crystal & system & functional & remark & result \\
\hline
O$_2$ on the clean rutile GeO$_2$(110) surface & coverage 0.93 per nm², intact & ωB97M-V//r2SCAN+rVV10 & not checked against measurements; depends on the slab's thickness & adsorption energy (negative if bound) -0.28 eV \\
NH$_3$ adsorbed on the Ir(111) surface precovered with 7.8 × 10^14 CO/cm² & 1.03 nm² cell & r2SCAN+rVV10//rev-vdW-DF2 & the same calculation in rev-vdW-DF2 missed its lab check on clean surfaces & adsorption energy (negative if bound) -1.13 eV; change in adsorption energy from the clean surface (positive if weaker) 0.35 eV \\
CO on clean anatase TiO$_2$(001) & coverage 0.78 per nm², intact & RPBE-D3//r2SCAN+rVV10 & the real surface's reconstruction is left out; the surface is metastable, as it has a lower form; a bond of the surface opens & adsorption energy (negative if bound) -1.01 eV \\
AlH3(N(CH3)3) adsorbed on Ru(0001) precovered with 1.3 hfac per nm² & 1.59 nm² cell, hfac: hexafluoroacetylacetonate & optB88-vdW//rev-vdW-DF2 & the same calculation in rev-vdW-DF2 missed its lab check on clean surfaces; it may split as it lands & adsorption energy (negative if bound) -4.53 eV \\